* hexagonal CaBa<sub>2</sub>Cl<sub>6</sub> [P-62m, #189]: PBEsol C<sub>13</sub> 29.15 GPa, C<sub>33</sub> 60.49 GPa, C<sub>44</sub> 22.04 GPa, ν<sub>VRH</sub> 0.310, polycrystalline longitudinal sound velocity 4.175 km/s, transverse sound velocity v<sub>t</sub> of the polycrystalline aggregate 2.191 km/s
* monoclinic GaBiO<sub>3</sub> [Cm, #8], +2% biaxial strain in the (001) plane, other dimensions held: revM06 calculated VBM–CBM gap 5.38 eV
* trigonal Ga<sub>4</sub>TeS<sub>3</sub> [P3m1, #156]: r2SCAN+rVV10 conduction-band effective mass 0.20 m_e
* tetragonal Ga<sub>2</sub>Ir<sub>2</sub>Gd [I4/mmm, #139], -2% uniaxial strain along [001]: HSE06 net magnetic moment μ 1.44 Bohr magnetons per atom
* SnAs2S2Te2 [R3m]: vdW-DF-cx (remark: doubtful: it includes the strain energy of another functional's geometry) ΔE<sub>f</sub> -0.16 eV/atom
* orthorhombic InSc<sub>3</sub>GaN<sub>5</sub> [Imm2, #44]: r2SCAN (remark: doubtful) conduction-band effective mass 0.84 m_e
* CsMgSbBr6 [P312], at 6 GPa: HSE06 calculated VBM–CBM gap 3.13 eV
* monoclinic Zn<sub>2</sub>Pb<sub>2</sub>STe<sub>3</sub> [Pm, #6]: PET-OMat-S (machine-learned potential) ΔE<sub>f</sub> -0.40 eV/atom
* orthorhombic TiZrHf<sub>2</sub>O<sub>8</sub> [Cmm2, #35]: r2SCAN+rVV10 calculated smallest direct gap 3.029 eV
* MgO [Fm-3m], +0.75% uniaxial strain along [111]: rigid-ion Morse (force field) E(ε) − E(0) 0.437 meV/atom, applied uniaxial stress (σ > 0 for tension) 1.969 GPa
* rhombohedral CdPb<sub>4</sub>STe<sub>4</sub> [R3m, #160]: PBE0 calculated smallest direct gap 1.641 eV
* monoclinic SnCd<sub>2</sub>Cs<sub>2</sub>Te<sub>4</sub> [C2/m, #12]: HSE06 average volume per atom 39.0 A^3/atom
* orthorhombic Tl<sub>2</sub>AlZn<sub>3</sub>Y<sub>3</sub>La<sub>3</sub> [Imm2, #44]: MACE-MPA-0 (machine-learned potential) (remark: without LO-TO splitting) highest Γ-point phonon frequency 205 cm⁻¹
* orthorhombic In<sub>4</sub>Co [Ccce, #68], on the lattice of CoSn4: PBEsol (remark: doubtful) net magnetic moment μ 0.02 Bohr magnetons per atom
* orthorhombic FeF<sub>4</sub> (iron(IV) fluoride) [Cmmm, #65], +0.75% uniaxial strain along [100]: r2SCAN+rVV10 (remark: not the ground state; doubtful: two programs disagree under rVV10) average volume per atom 12.1 A^3/atom
* monoclinic Ag<sub>2</sub>N<sub>2</sub>C<sub>2</sub>SO [Pm, #6]: LDA ΔE<sub>f</sub> -0.02 eV/atom
* tetragonal HgBeS<sub>2</sub> [P-4m2, #115]: vdW-DF3-opt2 lowest zone-centre optic mode frequency (negative when imaginary) 58.14 cm⁻¹
* Ge5SSeTe3 [Cm], +2% biaxial strain in the (001) plane, other dimensions held: PBEsol lowest zone-centre optic mode frequency (negative when imaginary) 34.51 cm⁻¹
* rhombohedral AgYOS [R-3m, #166], on the lattice of YAgOSe: MACE-MPA-0 (machine-learned potential) (remark: without LO-TO splitting) highest Γ-point phonon frequency 454 cm⁻¹
* rhombohedral AlBN<sub>2</sub> [R3m, #160]: PBEsol lowest zone-centre optic mode frequency (negative when imaginary) 152.7 cm⁻¹, mean κ<sub>lat</sub> (T = 300 K) 44.01 W/m-K, κ<sub>L</sub> perpendicular to c at 300 K 48.76 W/m-K, average lattice thermal conductivity of the isotopically pure crystal at 300 K 44.75 W/m-K
* tetragonal K<sub>4</sub>TeSe [P4/mmm, #123]: PBEsol+D3(BJ)-ATM average volume per atom 38.1 A^3/atom
* In2Ni2Te [P-6m2]: PBEsol average volume per atom 19.7 A^3/atom
* monoclinic Bi<sub>2</sub>Se<sub>2</sub>IBr [Pm, #6], +0.8% uniaxial strain along [001]: HSE06+D3 distance from I to its farthest first-shell neighbor 3.317 Å, mean transverse normal strain -0.301 %
* half-Heusler BiNiY: PBEsol calculated VBM–CBM gap 0.20 eV